Computed values

crystal; system; method; remark; result
clean Si(001)-2×1; reaction Si3H8(g) → Si3H7* + H* (dissociative adsorption) at the two atoms of one dimer (bare Si and bare Si), 2.36 nm² cell; transition-state theory on RPBE//r²SCAN+rVV10; "r2SCAN+rVV10 missed its lab check on barriers; a lower path may exist"; "decadic logarithm of the rate per available site in 1/s, from the gas phase over the barrier, at 1 Torr and 400 °C -3.4; decadic logarithm of the rate per available site in 1/s, from the gas phase over the barrier, at 1 Torr and 600 °C -2.6; decadic logarithm of the rate per available site in 1/s, from the gas phase over the barrier, at 1 Torr and 800 °C -2.1; decadic logarithm of the rate per available site in 1/s, from the gas phase over the barrier, at 1 Torr and 1000 °C -1.7"
α-cristobalite SiO2(101) with 4.9 single silanols per nm²; "etch step (*O)SiF3 + NH3(g) → *OH + SiF3(NH2)(g) (NH3 breaking the last Si-O back bond; once the site has reacted with 2 HF), 1.63 nm² cell"; transition-state theory on r²SCAN+rVV10; "this method missed its lab check on barriers; a higher saddle may lie on the way; a lower path may exist"; "log base 10 of the number of barrier crossings per second per open site from the gas at 250 °C and 1 Torr -5.1; log base 10 of the number of barrier crossings per second per open site from the gas at 600 °C and 1 Torr -2.4; base-10 logarithm of the first-order rate constant in s⁻¹ for reaction of the adsorbed reactant at 25 °C -12.8; base-10 logarithm of the first-order rate constant in s⁻¹ for reaction of the adsorbed reactant at 250 °C -1.6; base-10 logarithm of the first-order rate constant in s⁻¹ for reaction of the adsorbed reactant at 600 °C 4.4"
clean GaN(000-1)-2×2 with Ga adatoms; "reaction CH4(g) → CH3* + H* (dissociative adsorption; CH3 goes to the Ga adatom and H to the N rest atom) at an adatom and the nearest rest atom (bare Ga and bare N), 1.05 nm² cell"; transition-state theory on rev-vdW-DF2//r²SCAN+rVV10; r2SCAN+rVV10 missed its lab check on barriers; "decadic logarithm of the rate per available site in 1/s, from the gas phase over the barrier, at 1 Torr and 700 °C -0.6; decadic logarithm of the rate per available site in 1/s, from the gas phase over the barrier, at 1 Torr and 900 °C 0.2; decadic logarithm of the rate per available site in 1/s, from the gas phase over the barrier, at 1 Torr and 1100 °C 0.8"
clean Si0.5Ge0.5(001)-2×1; reaction Si2H6(g) → Si2H5* + H* (dissociative adsorption) at the two atoms of one dimer (bare Si and bare Si), 2.46 nm² cell; transition-state theory on RPBE//r²SCAN+rVV10; "r2SCAN+rVV10 missed its lab check on barriers; one random arrangement of the alloy"; "decadic logarithm of the rate per available site in 1/s, from the gas phase over the barrier, at 1 Torr and 400 °C -1.4; decadic logarithm of the rate per available site in 1/s, from the gas phase over the barrier, at 1 Torr and 600 °C -0.7; decadic logarithm of the rate per available site in 1/s, from the gas phase over the barrier, at 1 Torr and 800 °C -0.2; decadic logarithm of the rate per available site in 1/s, from the gas phase over the barrier, at 1 Torr and 1000 °C 0.2"
4H-SiC(0001), with one H on each top Si atom; etch step (*C)3SiH + H2O(g) → (*C)3Si(OH) + H2(g) (H2O replacing H), 0.98 nm² cell; transition-state theory on HSE06-D3(BJ)//r²SCAN+rVV10 with a ωB97M-V cluster correction; "r2SCAN+rVV10 missed its lab check on barriers; on the hexagonally stacked one of this polytype's two terraces"; "log base 10 of the number of barrier crossings per second per open site from the gas at 25 °C and 1 Torr -24.0; log base 10 of the number of barrier crossings per second per open site from the gas at 250 °C and 1 Torr -12.8; log base 10 of the number of barrier crossings per second per open site from the gas at 600 °C and 1 Torr -6.7; base-10 logarithm of the first-order rate constant in s⁻¹ for reaction of the adsorbed reactant at 25 °C -18.0"
(100) germanium with a 2×1 dimer reconstruction and every dimer atom singly F-terminated; etch step (*Ge)2(*GeF)GeF + HF(g) → (*Ge)(*GeF)GeF2 + *GeH (HF breaking the Ge-Ge back bond), in-plane cell area of 1.28 nm²; transition-state theory on HSE06-D3(BJ)//r²SCAN+rVV10 with a ωB97M-V cluster correction; r2SCAN+rVV10 missed its lab check on barriers; "log base 10 of the number of barrier crossings per second per open site from the gas at 25 °C and 1 Torr -19.2; log base 10 of the number of barrier crossings per second per open site from the gas at 250 °C and 1 Torr -9.7; log base 10 of the number of barrier crossings per second per open site from the gas at 600 °C and 1 Torr -4.5; base-10 logarithm of the first-order rate constant in s⁻¹ for reaction of the adsorbed reactant at 25 °C -17.4; base-10 logarithm of the first-order rate constant in s⁻¹ for reaction of the adsorbed reactant at 250 °C -4.6; base-10 logarithm of the first-order rate constant in s⁻¹ for reaction of the adsorbed reactant at 600 °C 2.3"
β-Si3N4(0001) with 6.0 NH2 and 6.0 NH per nm²; "reaction N-ZrCl3* + NH3 → N-ZrCl2(NH2)* + HCl (co-reactant's ligand exchange; following N-H* + ZrCl4 → N-ZrCl3* + HCl; the grafted Zr is bonded to one N and three NH2 of the surface), 1.50 nm² cell"; transition-state theory on ωB97M-V//r²SCAN+rVV10; "r2SCAN+rVV10 missed its lab check on barriers; the products lie above the transition state; the saddle may be that of another motion"; "decadic logarithm of the rate per available site in 1/s, from the gas phase over the barrier, at 1 Torr and 100 °C -7.8; decadic logarithm of the rate per available site in 1/s, from the gas phase over the barrier, at 1 Torr and 200 °C -5.4; decadic logarithm of the rate per available site in 1/s, from the gas phase over the barrier, at 1 Torr and 300 °C -3.8; decadic logarithm of the rate per available site in 1/s, from the gas phase over the barrier, at 1 Torr and 400 °C -2.6; log₁₀ of the first-order rate constant for reaction from the adsorbed state, in s⁻¹, at 100 °C -4.3; log₁₀ of the first-order rate constant for reaction from the adsorbed state, in s⁻¹, at 200 °C -0.7"
amorphous AlF₃; ligand transfer F* + SiCl4 → Cl* + SiFCl3, which hands Cl to a top Al atom (originally bonded to 5 F), cell area 1.39 nm²; transition-state theory on ωB97M-V//r²SCAN+rVV10; "r2SCAN+rVV10 missed its lab check on barriers; a higher saddle may lie on the way; one site of one small amorphous model; the barrier may be largely the molecule's release from another site"; "log10 of the rate in s⁻¹ at which a free site reacts over the barrier with the gas at 1 Torr, 150 °C -4.8; log10 of the rate in s⁻¹ at which a free site reacts over the barrier with the gas at 1 Torr, 250 °C -3.8; log10 of the rate in s⁻¹ at which a free site reacts over the barrier with the gas at 1 Torr, 350 °C -3.1; log10 of the first-order rate constant in s⁻¹ for reaction of the adsorbed reactant at 150 °C -1.3; log10 of the first-order rate constant in s⁻¹ for reaction of the adsorbed reactant at 250 °C 1.1; log10 of the first-order rate constant in s⁻¹ for reaction of the adsorbed reactant at 350 °C 2.8"